Simulation summary

An ordered monolayer of the thiol C18H38S (R-SH → RS* + H*, R = octadecyl, H* on a surface anion) on bare tetragonal SrTiO3(001), TiO2-ended was studied in r²SCAN+rVV10 on rev-vdW-DF2 geometries (remark: this kind of calculation missed its lab check; at one density or more, protons moved, so the layer isn't quite the equation's product), where its packing density with the lowest energy per molecule (out of 3.3 and 4.95) equals 4.95 molecules/nm².
An ordered monolayer of the thiol C6H6S (R-SH → RS* + ½ H2, R = phenyl) on pristine Rh(111) was studied in optB88-vdW on rev-vdW-DF2 geometries (remark: this kind of calculation missed its lab check; at one density or more, a ring has leant over, and binds through its carbons), where its packing density with the lowest energy per molecule (out of 3.22, 4.02 and 4.6) equals 3.22 molecules/nm².